Computed values

TiN(100)-supported Pd_2 cluster (bare support), most stable configuration found, no reaction with the surface; DFT (PBEsol) (remark: the same calculation in r2SCAN+rVV10 missed its lab check); average adatom–adatom binding energy per atom of the cluster, isolated-adatom reference (positive = attractive) 0.36 eV; ΔE for detaching one adatom to infinite separation on the surface 0.71 eV; excess energy per atom relative to the bulk metal 1.27 eV; E_bind per atom, free-atom reference (positive = stable) 3.17 eV